Task: estimate the DFT-r2SCAN result for NbPt2 in Immm.
Answer: mass per unit volume 16.90 g/cc, ΔE vs. competing phases -46 meV per atom, cohesive energy per atom 6.70 eV/atom and total DOS at the Fermi energy 0.53 per eV per atom